Crystal & Space group & System & Theory & Remark & ΔE_f [eV] \\
\hline
Ge11Si & P-4m2 & neutral Si vacancy, 48-atom cell, Ge-rich & HSE & doubtful: it includes the strain energy of another functional's geometry & 3.02 \\
Bi2ZnSc6 & P-62m & neutral interstitial H, 27-atom cell, from the pure elements & r²SCAN & - & -1.01 \\
HgZn7S8 & Cm & neutral S vacancy (site 1 of 8), 32-atom cell, from the pure elements & GGA-PBEsol & - & 3.82 \\
In5Al3As8 & Pm & neutral Al vacancy (site 3 of 3), 32-atom cell, from the pure elements & LDA & - & 3.68 \\
RbBrCl2 & P63/mmc & neutral Rb monovacancy, 32-atom cell, from the pure elements & SevenNet-0 (machine-learned potential) & - & 3.62 \\
ordered CdS0.75Se0.25 & P-4m2 & neutral Cd monovacancy (next to 2 S and 2 Se), 32-atom cell, from the pure elements & r²SCAN+D4 & - & 4.23 \\
O2I & P21/c & neutral O self-interstitial, 24-atom cell, O-rich & LDA & doubtful: it includes the strain energy of another functional's geometry & 1.03 \\
RbCsHOCl & Cm & neutral H monovacancy, 30-atom cell, from the pure elements & HSE & doubtful: the cell isn't fully relaxed & 2.73 \\